tetragonal AlGaAs₂(100) [zincblende (110)] deposited on tetragonal CdSnP₂(110); r2SCAN+rVV10 with HSE06 band edges; band offset VBM(AlGaAs₂) − VBM(CdSnP₂): 0.0629 eV; band offset CBM(AlGaAs₂) − CBM(CdSnP₂): 0.614 eV
hexagonal Mg(0001) on top of cubic LaN(100); r2SCAN+rVV10; closest atomic contact across the interface: 2.12 angstrom; interface dipole: 1.51 eV
Ca(111)/LiF(001); r2SCAN+rVV10 (remark: this method failed a lab check: a work of adhesion's change between two substrates); work of separation (WoS): 0.130 J/m2; adhesion work (no more than twice the surface energy of the metal): 0.135 J/m2; angle of contact: 140 °
tetragonal KrF₂(101) on top of ferroelectric orthorhombic HfO₂(100); r2SCAN+rVV10; work of interfacial separation: 1.24 J/m2; closest atomic contact across the interface: 2.08 angstrom; interface dipole: -0.881 eV
tetragonal InGaSb₂(100) [zincblende (110)] on top of orthorhombic LaScO₃(100); r2SCAN+rVV10; work of interfacial separation: 0.618 J/m2; closest atomic contact across the interface: 1.91 angstrom; interface dipole: 1.12 eV
Pmc21 InGaN2(100) [wurtzite (11-20)] on I-42d ZnSnP2(100); r2SCAN+rVV10 with HSE06 band edges; band offset VBM(InGaN₂) − VBM(ZnSnP₂): -1.18 eV; band offset CBM(InGaN₂) − CBM(ZnSnP₂): -1.30 eV
CdIr on amorphous SiO2; r2SCAN (remark: a learned potential made the glass); effective gate work function φm,eff: 3.72 eV; work function of the separated electrode: 3.89 eV; unrelaxed Wad: 0.237 J/m2
rhombohedral KLaO₂(10-14) on top of spinel MgIn₂S₄(100); r2SCAN+rVV10; work of interfacial separation: 0.606 J/m2; closest atomic contact across the interface: 2.00 angstrom; interface dipole: -1.54 eV
rhombohedral TlBiS₂(01-12) on top of hexagonal MoSe₂(0001); r2SCAN+rVV10; work of interfacial separation: 0.234 J/m2; closest atomic contact across the interface: 3.28 angstrom; interface dipole: -0.0152 eV
P63/mmc AuSn(0001) on Fm-3m Au(111); r2SCAN+rVV10; work of interfacial separation: 1.67 J/m2; closest atomic contact across the interface: 2.65 angstrom; Φ(AuSn) − Φ(Au): -0.806 eV
trigonal SrMg₂As₂(0001) deposited on hexagonal CdSe(0001)A; r2SCAN+rVV10 with HSE06 band edges; band offset VBM(SrMg₂As₂) − VBM(CdSe): 0.778 eV; band offset CBM(SrMg₂As₂) − CBM(CdSe): 1.18 eV
In2Se3-tet/Sb₂Te₃ heterobilayer; r2SCAN+rVV10 with HSE06 band edges (remark: this method failed a lab check: barrier for holes); band offset VBM(Sb₂Te₃) − VBM(In₂Se₃-tet): 0.184 eV
cubic TiN(100) on top of tetragonal ZrAl₃(001); r2SCAN+rVV10; work of interfacial separation: 1.68 J/m2; closest atomic contact across the interface: 2.16 angstrom; Φ(TiN) − Φ(ZrAl₃): -1.45 eV
Zr dissolved in Ag at 800 K; r2SCAN; ΔG_seg at grain boundaries: -0.142 eV; strongest segregation energy: -0.243 eV; volume misfit of the solute atom: 4.83 Å^3
tetragonal Zr₃Te(100) on top of cubic AlAs(100), coincidence cell 2; r2SCAN+rVV10 (remark: this method failed a lab check: work of separation); work of interfacial separation: 2.62 J/m2
orthorhombic Sb₂S₃(100) deposited on hexagonal GaN(11-20); r2SCAN+rVV10 with HSE06 band edges; band offset VBM(Sb₂S₃) − VBM(GaN): 1.11 eV; band offset CBM(Sb₂S₃) − CBM(GaN): -0.307 eV
tetragonal AgAlSe₂(101) on top of triclinic Nb₂Se₉(001); r2SCAN+rVV10; work of interfacial separation: 0.193 J/m2; closest atomic contact across the interface: 2.64 angstrom; interface dipole: 0.0942 eV
Sn(100)/HfSiO₄(101); r2SCAN+rVV10 (remark: this method failed a lab check: a work of adhesion's change between two substrates); work of separation (WoS): 0.740 J/m2; adhesion work (no more than twice the surface energy of the metal): 0.744 J/m2; angle of contact: 75.4 °
cubic TiN(100) on top of tetragonal K₂UO₄(001); r2SCAN+rVV10; closest atomic contact across the interface: 1.89 angstrom; interface dipole: 0.758 eV
Pm-3m MgAu(111) on Fd-3m LuIr2(111); r2SCAN+rVV10; work of interfacial separation: 2.93 J/m2; closest atomic contact across the interface: 2.62 angstrom; Φ(MgAu) − Φ(LuIr₂): 0.368 eV
Fm-3m Cu(111) on R-3m KTbS2(10-14), fit 3; r2SCAN+rVV10; closest atomic contact across the interface: 2.39 angstrom; interface dipole: 1.96 eV
SbTa on a-HfO₂; r2SCAN (remark: a learned potential made the glass; this method failed a lab check: effective work function on HfO₂); effective gate work function φm,eff: 4.52 eV
half-Heusler VFeSb(110) with a hexagonal TaB₂(0001) overlayer; r2SCAN+rVV10 with HSE06 band edges (remark: this method failed a lab check: a barrier's change between two metals on one substrate); barrier height ΦBn: 0.493 eV; barrier height ΦBp: 0.952 eV
δ-NbN(100) on top of wurtz-stannite Cu₂CdSiS₄(010); r2SCAN+rVV10 (remark: this method failed a lab check: work of separation); work of interfacial separation: 0.736 J/m2